{"formula": "Y5Si3", "sg": "P63/mcm", "case": "Ag substituting for Y (8-fold site), 1 in 30", "xc": "HSE06", "substitution energy [eV]": 1.57}